DFT results

## rhombohedral PdNi7 [#166]
DFT (LDA) results
remark: doubtful: it includes the strain energy of another functional's geometry
E_form: 0.07 eV/atom

## (100)-oriented orthorhombic LaNi2GeN surface [#63], 3.7 Å thick film
vdW-DF-C09 results
remark: doubtful: it includes the strain energy of another functional's geometry
E_surf: 1.82 J/m^2